Calculated properties

| Crystal | Symmetry | Method | Remark | Top optical phonon [cm-1] |
|---|---|---|---|---|
| La3Pd | Pnma | PBEsol | without LO-TO splitting | 124 |
| InAl2NAs2 | P3m1 | PBEsol | without LO-TO splitting | 670 |
| TlInTiF6 | Cm | PBEsol | without LO-TO splitting | 582 |
| Ti3MoSi4 | Cmc2_1 | PBEsol | without LO-TO splitting | 473 |
| TaW5Mo6 | Immm | SevenNet-l3i5 (machine-learned potential) | without LO-TO splitting | 220 |
| VNi3 | Pmmn | PET-OMat-S (machine-learned potential) | without LO-TO splitting | 285 |
| Ca3FeN3 | Cmcm | PET-OMat-S (machine-learned potential) | without LO-TO splitting | 650 |
| BaLa2Pt | R-3m | PET-MAD-S 1.6 (machine-learned potential) | without LO-TO splitting | 118 |
| Mg5La4Y | P4/mmm | PET-OMat-S (machine-learned potential) | without LO-TO splitting | 205 |
| TaNbGe4 | C2/m | PET-OMat-S (machine-learned potential) | without LO-TO splitting | 212 |
| Ti3GaC | C2/m | PET-MAD-S 1.6 (machine-learned potential) | without LO-TO splitting | 624 |
| BaRhCu2 | R-3m | PET-OMAD-S (machine-learned potential) | without LO-TO splitting | 234 |
| Mg7Zn2Al2 | C2/m | MACE-MPA-0 (machine-learned potential) | without LO-TO splitting | 278 |
| Mg6Si2N | Fm-3m | BEEF-vdW | without LO-TO splitting | 522 |
| MgIrZn | I4mm | PET-OMAD-S (machine-learned potential) | without LO-TO splitting | 309 |
| WIr2Al8 | Immm | MACE-MPA-0 (machine-learned potential) | without LO-TO splitting | 378 |